Computed values

Formula & Space group & System & Functional & Remark & Result \\
\hline
CrB-type niobium monoboride & - & (1 0 0) facet, 4.9 Å thick film & PET-OMat-S (machine-learned potential) & - & surface energy 3.45 J/m^2 \\
3R-LiTiS2 & R-3m & neutral Li-on-Ti antisite, 52-atom cell & HSE06 & - & N(E) within ~0.4 eV of E$_F$ 0.333 states/eV per atom \\
NbAuAl & P63/mmc & (11-20) surface, 8.8 Å film & r²SCAN & - & N(E) within ~0.2 eV of E$_F$ 0.668 states/eV per atom \\
Cs$_2$MgCl$_4$ & I4/mmm, #139 & (1 0 0) facet, 10.1 Å thick film & GGA-PBEsol & - & surface energy 0.19 J/m^2 \\
LaHfSbO$_6$ & P312, #149 & (11$\bar{2}$0) facet, 8.1 Å thick film & HSE06 & - & E$_{vac}$ − E$_{CBM}$ 3.52 eV \\
Mg$_4$Zr$_4$Pd$_3$AuIn$_4$ & P$\bar{4}$3m, #215 & - & PET-OMat-S (machine-learned potential) & - & bulk elastic modulus 91 GPa \\
Rb$_2$CuAgHfTe$_4$ & C222, #21 & - & SCAN & doubtful: it includes the strain energy of another functional's geometry & formation energy from the elements -0.83 eV/atom \\
Cs$_2$K$_3$CuBi$_2$ & R3m, #160 & - & HSE06 & - & formation energy from the elements -0.38 eV/atom \\